First-principles data

| formula | case | theory | result |
|---|---|---|---|
| gaseous TaF4(NHMe) | name: tetrafluoro(methylamido)tantalum | ωB97X-D3(BJ) | minimum center–ligand bond length r(Ta–F) 1.874 Å; maximum centre-to-ligand Ta–F distance 1.886 Å; r(Ta-N) 1.943 Å; F-Ta-F bond angle (min.) 91 degrees; θ_max(F–Ta–F) 176 degrees; θ_min(F–Ta–N) 88 degrees |
| gaseous TaF4(OtBu)⁻ | doublet, anion of: (tert-butoxo)tetrafluorotantalum | ωB97X-D3(BJ) | minimum center–ligand bond length r(Ta–F) 1.933 Å; maximum centre-to-ligand Ta–F distance 1.980 Å; r(Ta-O) 1.950 Å; F-Ta-F bond angle (min.) 85 degrees; θ_max(F–Ta–F) 158 degrees; θ_min(F–Ta–O) 86 degrees |